Q: What does DFT-PBE give for vacancy-ordered double perovskite Cs2HfBr6 (Fm-3m)?
A: The atomic volume is 39 Å3/atom.